Calculated properties

We ran hybrid DFT (HSE06) on ZnNi₂B₂O₆ [Pnnm] and found that its band gap narrowing due to parallel spin alignment (HSE06) is 0.78 eV and its HSE06 electronic gap with all magnetic moments aligned parallel is 4.32 eV.
We ran hybrid DFT (HSE06) on FeF₄ [P2₁2₁2] and found that its band gap narrowing due to parallel spin alignment (HSE06) is 0.11 eV and its HSE06 electronic gap with all magnetic moments aligned parallel is 3.44 eV.